Calculated properties

| formula | symmetry | case | functional | remark | result |
|---|---|---|---|---|---|
| As1 Cu1 Ga2 Se2 | No. 36 | (110) surface plane, 11.9 Å film | LDA+U | - | ionization energy 5.02 eV |
| rocksalt InSe | - | - | optB88-vdW | - | density of states within about 0.4 eV of the Fermi energy 0.463 states/eV per atom |
| As3 Ga5 P2 Sb1 Si1 | No. 8 | far pair | HSE06 hybrid DFT | - | computed largest energy gap near the Fermi level 0.856 eV; computed E$_{LUMO}$ − E$_{HOMO}$ 0.000 eV |
| Ga4 S1 Se3 | No. 31 | $\mathrm{V_{Ga}}$[0] (site 4 of 4), 32-atom cell | r2SCAN+D3(BJ) | doubtful | computed largest energy gap near the Fermi level 0.784 eV |
| Cu2 Ni5 Ti1 | No. 139 | - | EAM (force field) | without LO-TO splitting | highest Γ-point phonon frequency 338 1/cm |
| Ag4 Cu1 In1 | No. 156 | $\mathrm{V_{Ag}}$[0] (site 4 of 4), 24-atom cell | r2SCAN meta-GGA | - | average outward displacement of the defect's nearest neighbors -0.072 Å; max. displacement of host atoms 0.263 Å |
| Al1 Sb3 Zr5 | No. 193 | $\mathrm{Sb_{Al}}$[0], 36-atom cell | r2SCAN-L | - | density of states within about 0.4 eV of the Fermi energy 0.477 states/eV per atom |
| As1 Mg1 Rb1 | No. 129 | - | PET-OMat-S (machine-learned potential) | - | mean atomic volume 29.6 Å^3/atom |
| Mg4 O12 Ti1 Zr3 | No. 2 | - | HSE06 hybrid DFT | - | average electron effective mass 1.22 m_0 |
| CuAl$_{2}$O$_{4}$ spinel | - | - | r2SCAN meta-GGA | - | density of states within about 0.4 eV of the Fermi energy 0.425 states/eV per atom; degree of spin polarisation around E$_{F}$ -96.56 %; largest single-site spin moment (m$_{max}$) 0.666 Bohr magnetons |
| K2 La1 O6 Ru1 | No. 225 | $\mathrm{V_{O}}$[0], 30-atom cell | DFT (PBEsol) | - | density of states within about 0.4 eV of the Fermi energy 0.552 states/eV per atom |
| Ga3 Rh1 Sc4 | - | (110) slab, about 9 Å thick, with Sn for the outermost Ga | N12 | - | E$_{vac}$ − E$_{F}$ 3.85 eV |